First-principles data

Compound, Functional, Remark, Result
one Cu adatom on strained Mo(110) (εxx = εyy = +3%), transition-state theory on RPBE with r2SCAN+rVV10's prefactor, not checked against measurements, "rate constant k_hop(25 °C) per path, easiest direction 2.1e+08 s⁻¹; rate constant k_hop(100 °C) per path, easiest direction 1.2e+09 s⁻¹; rate constant k_hop(250 °C) per path, easiest direction 8.2e+09 s⁻¹; rate constant k_hop(400 °C) per path, easiest direction 2.4e+10 s⁻¹"
single Ru adatom on the Co(0001) surface alloy with 25 at.% Mg in the outermost layer, transition-state theory on RPBE, not checked against measurements; the added element's arrangement is assumed, "rate constant k_hop(25 °C) per path, easiest direction 9.9e-09 s⁻¹; rate constant k_hop(100 °C) per path, easiest direction 0.00013 s⁻¹; rate constant k_hop(250 °C) per path, easiest direction 6.8 s⁻¹; rate constant k_hop(400 °C) per path, easiest direction 2800 s⁻¹"
individual Ru ad-atom on Ru(0001) whose topmost layer has one in four atoms replaced by Sn, transition-state theory on RPBE with PBEsol's prefactor, not checked against measurements; functionals disagree on its spin; the added element's arrangement is assumed, "rate constant k_hop(25 °C) per path, easiest direction 0.011 s⁻¹; rate constant k_hop(100 °C) per path, easiest direction 8.5 s⁻¹; rate constant k_hop(250 °C) per path, easiest direction 17000 s⁻¹; rate constant k_hop(400 °C) per path, easiest direction 1.1e+06 s⁻¹"
isolated iridium atom adsorbed on the graphene basal plane, transition-state theory on r2SCAN+rVV10, "this method missed its lab check on barriers; only a scale, as the barrier is under 3 kT", "rate constant k_hop(100 °C) per path, easiest direction 7.8e+10 s⁻¹; rate constant k_hop(250 °C) per path, easiest direction 1.7e+11 s⁻¹; rate constant k_hop(400 °C) per path, easiest direction 2.7e+11 s⁻¹"
a single Mo adatom on two layers of pseudomorphic Ta on W(110), transition-state theory on r2SCAN+rVV10, not checked against measurements; the added element's arrangement is assumed, "rate constant k_hop(25 °C) per path, easiest direction 40000 s⁻¹; rate constant k_hop(100 °C) per path, easiest direction 1.5e+06 s⁻¹; rate constant k_hop(250 °C) per path, easiest direction 9.1e+07 s⁻¹; rate constant k_hop(400 °C) per path, easiest direction 8.9e+08 s⁻¹"
a single Ir adatom on Ti(0001), transition-state theory on r2SCAN+rVV10 with PBEsol's prefactor, this method missed its lab check on barriers, "rate constant k_hop(25 °C) per path, easiest direction 5.3e+07 s⁻¹; rate constant k_hop(100 °C) per path, easiest direction 4.4e+08 s⁻¹; rate constant k_hop(250 °C) per path, easiest direction 5e+09 s⁻¹; rate constant k_hop(400 °C) per path, easiest direction 1.9e+10 s⁻¹"
a single Cu adatom on two layers of pseudomorphic Co on Cu(111), transition-state theory on PBEsol, "not checked against measurements; the added element's arrangement is assumed; only a scale, as the barrier is under 3 kT", "rate constant k_hop(100 °C) per path, easiest direction 1.3e+11 s⁻¹; rate constant k_hop(250 °C) per path, easiest direction 2.8e+11 s⁻¹; rate constant k_hop(400 °C) per path, easiest direction 4.3e+11 s⁻¹"
one Ru adatom on strained Ir(111) (εxx = εyy = +3%), transition-state theory on r2SCAN+rVV10, not checked against measurements; functionals disagree on its spin, "rate constant k_hop(25 °C) per path, easiest direction 400000 s⁻¹; rate constant k_hop(100 °C) per path, easiest direction 1e+07 s⁻¹; rate constant k_hop(250 °C) per path, easiest direction 3.9e+08 s⁻¹; rate constant k_hop(400 °C) per path, easiest direction 3e+09 s⁻¹"
individual Cu atom on the (110) surface of Nb, transition-state theory on PBEsol with r2SCAN+rVV10's prefactor, the same calculation in r2SCAN+rVV10 missed its lab check on barriers, "rate constant k_hop(25 °C) per path, easiest direction 2.4e+07 s⁻¹; rate constant k_hop(100 °C) per path, easiest direction 2.1e+08 s⁻¹; rate constant k_hop(250 °C) per path, easiest direction 2.4e+09 s⁻¹; rate constant k_hop(400 °C) per path, easiest direction 9.5e+09 s⁻¹"
Ru/1T-SnS2 monolayer (single adatom), transition-state theory on rev-vdW-DF2 with r2SCAN+rVV10's prefactor, the same calculation in r2SCAN+rVV10 missed its lab check on barriers; assumes that the spin changes freely along the path; functionals disagree on its spin, "rate constant k_hop(25 °C) per path, easiest direction 1.2e-30 s⁻¹; rate constant k_hop(100 °C) per path, easiest direction 4.8e-22 s⁻¹; rate constant k_hop(250 °C) per path, easiest direction 3.1e-12 s⁻¹; rate constant k_hop(400 °C) per path, easiest direction 8.8e-07 s⁻¹"
a single Cu adatom on Ta(110) with Ni in a quarter of its top layer, transition-state theory on r2SCAN+rVV10 with PBEsol's prefactor, not checked against measurements; the program warned about an electronic state; the slab's magnetism may be an artefact; the added element's arrangement is assumed, "rate constant k_hop(25 °C) per path, easiest direction 120 s⁻¹; rate constant k_hop(100 °C) per path, easiest direction 14000 s⁻¹; rate constant k_hop(250 °C) per path, easiest direction 3.3e+06 s⁻¹; rate constant k_hop(400 °C) per path, easiest direction 6.8e+07 s⁻¹"
"a single F adatom on bare cubic TaN(100), distorted", transition-state theory on r2SCAN+rVV10 with rev-vdW-DF2's prefactor, "this method missed its lab check on barriers; the program warned about an electronic state; the slab's magnetism may be an artefact; a soft, vacancy-free slab, unlike the real crystal", "rate constant k_hop(25 °C) per path, easiest direction 0.00074 s⁻¹; rate constant k_hop(100 °C) per path, easiest direction 1.1 s⁻¹; rate constant k_hop(250 °C) per path, easiest direction 4500 s⁻¹; rate constant k_hop(400 °C) per path, easiest direction 460000 s⁻¹"
individual Al ad-atom on Al(111) whose topmost layer has one in four atoms replaced by Si, transition-state theory on RPBE with r2SCAN+rVV10's prefactor, not checked against measurements; the added element's arrangement is assumed, "rate constant k_hop(25 °C) per path, easiest direction 1.2e+08 s⁻¹; rate constant k_hop(100 °C) per path, easiest direction 9.7e+08 s⁻¹; rate constant k_hop(250 °C) per path, easiest direction 1e+10 s⁻¹; rate constant k_hop(400 °C) per path, easiest direction 3.7e+10 s⁻¹"
Sn_1 on clean TiN(100), transition-state theory on RPBE with r2SCAN+rVV10's prefactor, the same calculation in r2SCAN+rVV10 missed its lab check on barriers; the program warned about an electronic state, "rate constant k_hop(25 °C) per path, easiest direction 45 s⁻¹; rate constant k_hop(100 °C) per path, easiest direction 5900 s⁻¹; rate constant k_hop(250 °C) per path, easiest direction 1.5e+06 s⁻¹; rate constant k_hop(400 °C) per path, easiest direction 3.4e+07 s⁻¹"
single Ru adatom on monolayer MoS2 under 3% of biaxial tension, transition-state theory on PBEsol with r2SCAN+rVV10's prefactor, the same calculation in r2SCAN+rVV10 missed its lab check on barriers, "rate constant k_hop(25 °C) per path, easiest direction 0.0017 s⁻¹; rate constant k_hop(100 °C) per path, easiest direction 2.1 s⁻¹; rate constant k_hop(250 °C) per path, easiest direction 7600 s⁻¹; rate constant k_hop(400 °C) per path, easiest direction 700000 s⁻¹"
a single Rh adatom on bare RuAl(110), transition-state theory on RPBE with rev-vdW-DF2's prefactor, the same calculation in r2SCAN+rVV10 missed its lab check on barriers, "rate constant k_hop(25 °C) per path, easiest direction 22000 s⁻¹; rate constant k_hop(100 °C) per path, easiest direction 770000 s⁻¹; rate constant k_hop(250 °C) per path, easiest direction 4.4e+07 s⁻¹; rate constant k_hop(400 °C) per path, easiest direction 4.2e+08 s⁻¹"